Simulation summary

B₄N₃P (space group No. 38), substitutional Si on the P site, on 1 of 8 sublattice sites by MS-B86bl (remark: doubtful: it includes the strain energy of another functional's geometry) → energy of substitution 2.75 eV
Co₆Ge₂Si (space group No. 189) by HSE06 (remark: doubtful: the cell isn't fully relaxed) → formation energy from the elements -0.13 eV atom⁻¹
theta-aluminum(III) oxide, substitutional Ge on the Al site (6-fold site), on 1 of 12 sublattice sites by LDA → net spin magnetic moment per cell 0.998 μ_B, largest local magnetic moment (spin contribution) 0.586 μ_B
Rb3NiF7 (space group P4/mbm), S substituting for F (6-fold site), 1 in 28 by r2SCAN → net spin magnetic moment per cell 1 μ_B
(100)-oriented LaAuZn₂In surface (space group No. 119), 8.7 Å thick film by r²SCAN+D4+SOC (remark: doubtful: it includes the strain energy of another functional's geometry) → surface energy per unit area 1.09 J/m²
Ni2In3Sn (space group Pn-3m) by r2SCAN → ρ 8.216 g cm⁻³, nearest-neighbor distance averaged over all atoms 2.671 Å, a 6.168 Å, Sn–neighbour distance averaged over the 4 closest atoms 2.671 Å, In–neighbour distance averaged over the 4 closest atoms 2.671 Å
Co8Ga (space group I4/mmm), Zn substituting for Co (next to 11 Co and 1 Ga), 6.25% Zn by PBEsol+DMFT → max. long-lived d moment (PM state) 0.690 μ_B, maximum short-time (τ = 0) d-shell moment 1.573 μ_B
Au₈Ag₃Al₂ (space group No. 65) by HSE06 → calculated VBM–CBM gap 0.00 eV
Ni₄CuSn (space group No. 12) by PBEsol → formation energy from the elements -0.10 eV atom⁻¹
PdSe6I2 (space group P-1) by HSE06+D3 → a 4.716 Å, b lattice parameter 7.752 Å, c lattice constant 8.248 Å, ρ 5.128 g cm⁻³, nearest-neighbor distance averaged over all atoms 2.413 Å, average layer spacing d_avg 6.675 Å
(001)-oriented Co₂Ni₃ surface (space group No. 139), 17.5 Å thick film by PBEsol+DMFT → max. long-lived d moment (PM state) 1.153 μ_B, maximum short-time (τ = 0) d-shell moment 1.707 μ_B, mass enhancement m*/m 2.812
Ga2TeS (space group C2/m), sheet, 2 layers by rVV10 → CBM depth below vacuum 4.58 eV
(110)-oriented CrIrAl₂ surface (space group No. 225), 8.5 Å thick film by HSE06 → calculated VBM–CBM gap 0.00 eV
Ag₃Cu₇ (space group No. 47) by HSE12s → density of states within about 0.2 eV of the Fermi energy 0.245 states/eV per atom
TiTaCo₃Cu (space group No. 160), substitutional Hf on the Ti site, on 1 of 4 sublattice sites by optB88-vdW → density of states within about 0.4 eV of the Fermi energy 1.308 states/eV per atom
Cd₃STe₂ (space group No. 156), substitutional Bi on the S site, on 1 of 4 sublattice sites by PBEsol (remark: doubtful) → net spin magnetic moment per cell 0.222 μ_B, largest local magnetic moment (spin contribution) 0.048 μ_B
W₃Te₄, (10-11) slab, ≈14 Å thick, Te → S substitution at the outermost Te sites by PBEsol → WF 4.91 eV
NaLi₃B₄C₄ (space group No. 187) by PET-OMAD-S (machine-learned potential) → elastic constant C44 49.80 GPa, highest Gamma-point phonon wavenumber of the calculated cell 1027 cm^-1, E_mix (ref. NaBC and LiBC, both P-6m2) 35.48 meV/atom, isotropic Poisson ratio (VRH) 0.184
LaRuIrAsP (space group No. 20) by rVV10+SOC → density of states within about 0.4 eV of the Fermi energy 0.564 states/eV per atom
Zr3Rh2NiGa3 (space group P-62m) by BEEF-vdW → density of states within about 0.2 eV of the Fermi energy 0.565 states/eV per atom
(110)-oriented K₅AuI₄ surface (space group No. 139), 13.9 Å thick film by HSEsol → CBM depth below vacuum 1.90 eV
CoRu3Ni4Si4 (space group Pm) by MACE-MPA-0 (machine-learned potential) → B_0 219 GPa
ScZrTe (space group No. 129), substitutional W on the Sc site, on 1 of 8 sublattice sites by r2SCAN → a 4.137 Å, c lattice constant 7.999 Å, avg. dopant–NN distance (5 neighbors) 2.891 Å, per-atom volume change ΔV/V_0 0.190 %
(10-10)-oriented Sc₃RhIn₃Sn₂ surface (space group No. 189), 19.0 Å thick film by PBEsol → density of states within about 0.2 eV of the Fermi energy 0.426 states/eV per atom
RhPt₄, (110) slab, thickness ≈ 9 Å, indexed as {210} in the underlying cubic cell, Ni substituted for the outermost Pt by HLE17 → calculated VBM–CBM gap 0.00 eV
RbAgZnSe₂ (space group No. 12), substitutional Pb on the Ag site, on 1 of 6 sublattice sites by r2SCAN → calculated largest eigenvalue gap in the neighborhood of the Fermi level 0.909 eV, calculated energy of the lowest unoccupied state relative to the highest occupied state 0.659 eV
SrCuGe (space group P213), (001) surface, 6.5 Å film by r2SCAN → density of states within about 0.2 eV of the Fermi energy 0.383 states/eV per atom
(100)-oriented AgIBr₂ surface (space group No. 12), 7.4 Å thick film by HSE06 → calculated VBM–CBM gap 1.81 eV
Ti₂MoN₃ (space group No. 123) by LDA (remark: doubtful: it includes the strain energy of another functional's geometry) → E_mix (ref. MoN and TiN, both Pm-3m) -18.65 meV/atom
K2PbZrSe4 (space group P2/m), Rb substituting for K (site 1 of 2), 1 in 8 by r2SCAN → energy of substitution -0.02 eV
(100)-oriented bismuth oxyselenide surface (space group No. 15), 4.1 Å thick film by PBEsol → CBM depth below vacuum 2.87 eV
HfNbTi₂O₈ (space group No. 25), substitutional N on the O site (site 8 of 8), on 1 of 16 sublattice sites by r²SCAN+D3(BJ) → energy of substitution 3.03 eV